- Ga2Mg2SSe4 [P-3m1]: a thermal average over PBEsol's bands (fitted to HSE06's, with spin-orbit coupling) holes' conductivity mass on HSE06's bands 0.912 mₑ